Simulation summary

TiSn3S8 (space group R-3m) (with the lattice vectors of ZrSn3S8) was studied in DFT-PBE, where its average distance from each atom to its closest neighbor equals 2.542 Å and its average nearest-neighbor distance at the 6-coordinate Ti site equals 2.502 Å.
GeSi5C6 (space group P31m) was studied in GFN1-xTB (tight binding), where its average volume per atom equals 11.5 A^3/atom.
vacancy-ordered double perovskite Cs2PtCl6 (space group Fm-3m) (+0.75% biaxial strain in the (001) plane) was studied in DFT-PBEsol, where its min. optical phonon freq. at Γ (imag. as negative) equals 47.55 1/cm, its one-third of the trace of the high-frequency dielectric tensor equals 3.217 and its direction-averaged n(0) equals 1.794. In experiments on unstrained Cs2PtCl6 (cubic I1_1, Fm-3m), the refractive index is 1.757 (at 589 nm).
Within DFT-PBE, CdZrN2 (space group R-3m) (on the lattice of SrZrN2) (remark: without LO-TO splitting) is found to have a maximum zone-center phonon frequency (no LO-TO splitting) of 496 1/cm.
Si7C3 (space group R3m) ((0001) plane strained biaxially by +1.5%) was studied in PET-OMAD-S (machine-learned potential), where its energy relative to the unstrained structure equals 2.814 meV/atom and its average in-plane stress (tensile positive) equals 2.447 GPa.
ordered Ga0.75Al0.25As (space group Cm) was studied in GFN1-xTB (tight binding) (remark: without LO-TO splitting), where its maximum zone-center phonon frequency (no LO-TO splitting) equals 323 1/cm.
Ba2CuTeO6 (space group I4/m) (with the lattice vectors of Sr2CuTeO6) was studied in hybrid DFT (HSE06), where its magnetic moment equals 0.10 μB/atom.
Within DFT-PBEsol, Pb2HfTiO6 (space group P4/mmm) (started as P4/mmm) is found to have a ΔE_f of -2.52 eV atom⁻¹.
Within DFT (r2SCAN), PbSi4C5 (space group I-4) is found to have an effective mass of electrons of 0.34 m₀.
Within PET-MAD-S 1.6 (machine-learned potential), Ti4AgCu3 (space group Amm2) (+2% biaxial strain in the (001) plane, other dimensions held) is found to have an energy relative to the unstrained structure of 9.632 meV/atom and an average in-plane stress (tensile positive) of 5.022 GPa.
W4Ag3 (space group Fmm2) was studied in RPBE, where its average DOS within approximately ±0.2 eV of the Fermi level equals 0.591 states/eV per atom.
Within PBE+U, corundum-type V2O3 (space group R-3c) (no spin) is found to have an energy difference E − E_FM (reference initialized as FM) of 1915 meV per V atom.
Within DFT-PBEsol, GeSiN2O (space group Cm) (-2.4% uniaxial strain along [001]) is found to have an energy relative to the unstrained structure of 6.266 meV/atom and a uniaxial tensile stress (negative in compression) of -6.249 GPa.
Bi4Se3 (space group R-3m) was studied in WC, where its ΔE_f equals -0.30 eV atom⁻¹.
CuSe2NbO7 (space group Cmcm) was studied in PBE+D3(BJ) (remark: doubtful: the gap is so narrow that the bands may be inverted), where its effective mass of electrons equals 1.00 m₀.
ordered CrSe0.5Te0.5 (space group P4mm) (+0.8% strain applied along the [100] axis) was studied in rev-vdW-DF2, where its average volume per atom equals 20.2 A^3/atom.
Within rigid-ion Morse (force field), zinc aluminate spinel (space group Fd-3m) ((001)-plane biaxial strain: -2.4%, cell clamped out of plane) is found to have an energy relative to the unstrained structure of 17.50 meV/atom and an average in-plane stress (tensile positive) of -13.24 GPa.
Within DFT-PBEsol, ordered Ge0.25Si0.75 (space group Pmn21) ((001) plane strained biaxially by -1.5%) (remark: doubtful: the k-points may have missed a band edge, or a crossing of bands) is found to have an effective mass of electrons of 0.42 m₀.
Within DFT-PBE, HfVP2 (space group Imm2) is found to have an average volume per atom of 15.9 A^3/atom.
Sn4Ge3 (space group C2/m) (at 4 GPa) was studied in DFT-PBE, where its cell parameter a equals 13.16 Å, its unit cell dimension b equals 4.264 Å, its lattice constant c equals 6.715 Å, its theoretical density equals 6.915 g cm⁻³, its average distance from each atom to its closest neighbor equals 2.856 Å and its shortest Ge–neighbor distance in the first coordination shell equals 2.761 Å.
Within HSE06@PBE, a sheet of WAsBr (+1% biaxial strain in its plane) is found to have a calculated minimum direct band gap of 1.426 eV.
LiBiHfTiO6 (space group F-43m) was studied in DFT-PBEsol, where its ΔE_f equals -2.49 eV atom⁻¹.
KScHf2O6 (space group Amm2) (at 10 GPa) was studied in DFT (r2SCAN), where its cell parameter a equals 8.027 Å, its unit cell dimension b equals 5.564 Å, its lattice constant c equals 5.756 Å, its theoretical density equals 6.937 g cm⁻³, its average distance from each atom to its closest neighbor equals 2.063 Å and its average nearest-neighbor distance at the 6-coordinate Hf site equals 2.029 Å.
ordered Sc0.5In0.5N (space group Imma) was studied in DFT (r2SCAN) (remark: doubtful), where its harmonic average of the effective mass of holes over crystal directions equals 0.576 m₀.
Within PET-OMat-S (machine-learned potential), Mo2Al (space group Fm-3m) (remark: without LO-TO splitting) is found to have a maximum zone-center phonon frequency (no LO-TO splitting) of 382 1/cm.
Within DFT-PBE, Ti2NbHfSi4 (space group Pmm2) (with the lattice vectors of Ti2NbVSi4) is found to have an average DOS within approximately ±0.2 eV of the Fermi level of 0.513 states/eV per atom.
ThGa2 (space group P6/mmm) (-1.5% biaxial strain in the (0001) plane) was studied in DFT (r2SCAN), where its average DOS within approximately ±0.2 eV of the Fermi level equals 0.248 states/eV per atom, its Fermi-surface average of v_F equals 5.166 10⁵ m/s, its energy relative to the unstrained structure equals 5.909 meV/atom and its average in-plane stress (tensile positive) equals -3.022 GPa.
Li2NbBiSe6 (space group R-3) (at 6 GPa) was studied in DFT-PBEsol, where its average DOS within approximately ±0.2 eV of the Fermi level equals 0.467 states/eV per atom.
Within DFT (r2SCAN), MgSiAs2O8 (space group Amm2) (-2% uniaxial strain along [010]) is found to have an average volume per atom of 11.1 A^3/atom.
ordered Hf0.25Zr0.75C (space group P4/mmm) ((001) plane strained biaxially by -0.5%) was studied in PET-MAD-S 1.6 (machine-learned potential), where its average volume per atom equals 12.9 A^3/atom.
Within DFT (LDA), HfNbC2 (space group P4/mmm) is found to have an average DOS within approximately ±0.2 eV of the Fermi level of 0.300 states/eV per atom and a Fermi-surface average of v_F of 7.026 10⁵ m/s.
La2NiZnS6 (space group R-3) (at 4 GPa) was studied in DFT-PBE, where its electronic DOS g(E_F) equals 0.457 states/eV per atom.